First-principles data

formula	space group	case	method	remark	energy of formation [eV/atom]
Sn2Si2CGe3	Cm	-	LDA	doubtful: it includes the strain energy of another functional's geometry	0.27
ZrPdAl	No. 194	-	r²SCAN+rVV10	-	-0.71
CdLa2	No. 63	-	HSE06	-	-0.26
PtRhB2	No. 119	-	OFR2	-	-0.10
Al2SbAs	No. 115	4:4 superlattice	PBEsol+D3(BJ)	doubtful: it includes the strain energy of another functional's geometry	-0.17
Sb2Ga2S5Se	No. 5	-	rev-vdW-DF2	doubtful: it includes the strain energy of another functional's geometry	-0.42
Sc3As2	No. 166	-	PET-OMAD-S (machine-learned potential)	-	-0.89
Al3NP2	No. 186	-	PBEsol+D3(BJ)	doubtful: it includes the strain energy of another functional's geometry	-0.56
Ir2PdIn2Ga	I4mm	-	PET-OMAD-S (machine-learned potential)	-	-0.27
In3Ga2AlAs6	C222	-	PBEsol+D3	doubtful: it includes the strain energy of another functional's geometry	-0.26
Sr2LaNi	P4mm	-	PET-OMat-S (machine-learned potential)	-	-0.02
CoNiSi2	No. 99	-	r2SCAN	-	-0.36